Simulation summary

Calculations on MgZn2S3 (magnesium zinc sulfide) (Cmc2_1, orthorhombic) with r2SCAN yield a magnetization M of 0.00 μB per atom. With r2SCAN+rVV10, we obtain for CHf4O (P2_1/c, monoclinic) a magnetization M of 0.00 μB per atom. Calculations on Ag2BeSnSe4 (silver beryllium tin selenide) (I-4, tetragonal) with r2SCAN yield a magnetization M of 0.00 μB per atom. With r2SCAN, we obtain for LiAl2NbO6 (lithium aluminum niobium oxide) (R3, rhombohedral) a magnetization M of 0.00 μB per atom. With r2SCAN, we obtain for AlBeNa3O8Si2 (P2_12_12, orthorhombic) a magnetization M of 0.00 μB per atom. Calculations on CsDyCdTe3 (Cmcm) with HSEsol (remark: 4f moments left out) yield a magnetization M of 0.00 μB per atom. With r2SCAN, we obtain for BaCdGa4O8 (barium cadmium gallium oxide) (Imm2, orthorhombic) a magnetization M of 0.00 μB per atom. With r2SCAN+U, we obtain for Rb3CuO2 (rubidium copper oxide) (P4_12_12, tetragonal) a magnetization M of 0.00 μB per atom. Calculations on CN3Zr4 (R-3m, rhombohedral) with r2SCAN yield a magnetization M of 0.00 μB per atom. With r2SCAN, we obtain for AlSe (aluminum selenide) (R3m, rhombohedral) a magnetization M of 0.00 μB per atom. With r2SCAN+rVV10, we obtain for Ca3F3N (Pm-3m, cubic) a magnetization M of 0.00 μB per atom. Calculations on SrBi2Nb2O9 (Cmc21) with r2SCAN+rVV10 yield a magnetization M of 0.00 μB per atom. With HSE06, we obtain for As2O12W3 (P2_1/c, monoclinic) a magnetization M of 0.00 μB per atom. With r2SCAN, we obtain for spinel Al2MgS4 a magnetization M of 0.00 μB per atom. Calculations on AsSe3Sn (R3m, rhombohedral) with r2SCAN+rVV10 yield a magnetization M of 0.00 μB per atom. With r2SCAN+rVV10, we obtain for ordered In0.75Al0.25N (Cm, monoclinic) a magnetization M of 0.00 μB per atom. With r2SCAN, we obtain for UHf4C5 (R-3m) a magnetization M of 0.00 μB per atom. With HSEsol, we obtain for antiperovskite AsMg3N a magnetization M of 0.00 μB per atom. With HSE06, we obtain for Ca3Ga2O12SiSn2 (I4_1/acd, tetragonal) a magnetization M of 0.00 μB per atom. Calculations on the Ca-Zn-Ga compound CaZnGa (Imm2, orthorhombic) with r2SCAN yield a magnetization M of 0.00 μB per atom. Calculations on BaSiP2 (I-42d) with r2SCAN yield a magnetization M of 0.00 μB per atom. With r2SCAN, we obtain for the Mn-Pt-Zn compound Mn2Pt5Zn (P4/mmm, tetragonal) a magnetization M of 1.15 μB per atom. With r2SCAN, we obtain for AsPdSe (P2_13, cubic) a magnetization M of 0.00 μB per atom. With r2SCAN, we obtain for AgZrF6 (silver zirconium fluoride) (P-1, triclinic) a magnetization M of 0.00 μB per atom.